Computed values

Sr3Ge4Se (space group I4/mcm) by r2SCAN => formation energy -1.03 eV/atom
ZnBeTe2 (space group Cmmm) by r2SCAN => formation energy -0.44 eV/atom
Fe7Ga (space group I4/mmm) by r2SCAN => formation energy -0.06 eV/atom
Cs2Rb3Sr2Ta2O8F3 (space group P-1) by r2SCAN => formation energy -2.92 eV/atom
Mn6Ga2B (space group I4/mmm) by r2SCAN => formation energy -0.17 eV/atom
Li4Pr4OsMo7O32 (space group P1) by r²SCANh => formation energy -2.44 eV/atom
Nb6Sn3C4 (space group P-31m) by r²SCAN+rVV10 => formation energy -0.51 eV/atom
YGe (space group Cmcm) by r2SCAN => formation energy -0.92 eV/atom
NaHf2Al7Si (space group P4/nmm) by r2SCAN => formation energy -0.35 eV/atom
CuInZrSe2S (space group Cmcm) by r²SCAN+rVV10 => formation energy -1.03 eV/atom
MgSc2O4 (space group Cmcm) by r2SCAN => formation energy -3.49 eV/atom
Li2MnN (space group P6/mmm) by r2SCAN => formation energy -0.51 eV/atom
TaMo3C4 (space group P63/mmc) by r2SCAN => formation energy -0.25 eV/atom
YSn4Te2 (space group P-3m1) by PBEsol => formation energy -0.45 eV/atom
Ba10(AsO4)6(O2) (space group P-3) by r2SCAN => formation energy -2.48 eV/atom
aluminium thiophosphate (space group P21/c) by r²SCAN+rVV10 => formation energy -0.66 eV/atom
CsCu7Sn8 (space group P-3m1) by LDA => formation energy -0.05 eV/atom
Ca8AuB5N10 (space group P4/mmm) by r2SCAN => formation energy -1.20 eV/atom
CaAlGeN3 (space group Cc) by r2SCAN => formation energy -0.94 eV/atom
Sr3Ti2O7 (space group Pmm2) by r²SCAN+U => formation energy -3.33 eV/atom
Li2CaMgAl2N4 (space group Pc) by r2SCAN => formation energy -1.12 eV/atom
V15OsB16 (space group P-4m2) by r2SCAN => formation energy -0.86 eV/atom
Nb2BS2 (space group R-3m) by r²SCAN+rVV10 => formation energy -1.03 eV/atom
LuZnBe(PO4)F4 (space group I-4m2) by r2SCAN => formation energy -3.11 eV/atom